Crystal, Space group, System, Functional, Result
VCrB8, P2/m, -, r²SCAN, magnetic moment 0.0 Bohr magnetons per atom
FrYS₂, R3̄m, -, r2SCAN+rVV10, formation energy -2.1 eV per atom
Ba₃Fe₂O₆, P1̄, -, r2SCAN+U, "largest atomic magnetic moment 3.60 μ_B; J_s 0.00 T; lowest energy among non-FM spin configurations, referenced to FM -188 meV per magnetic atom"
Ce₃HgN, Pm3̄m, -, GGA-PBE, magnetic moment 0.5 Bohr magnetons per atom
Sr5Ge3, I4/mcm, -, GGA-PBE, magnetic moment 0.0 Bohr magnetons per atom
chromium niobate, Cmmm, start: r²SCAN, DFT (r2SCAN), E_g (r2SCAN starting point of G0W0) 0.61 eV
Ba₂Mg(BO₃)₂, R3̄m, -, DD-r2SCANH with spin-orbit coupling, calculated band gap E_g 8.4 eV
Y3Mg2N4Cl, R-3m, -, r²SCAN, density 4.65 g/cm³; formation energy ΔE_cp relative to the most competing phases 19 meV per atom; cohesive energy (E_coh) 5.33 eV per atom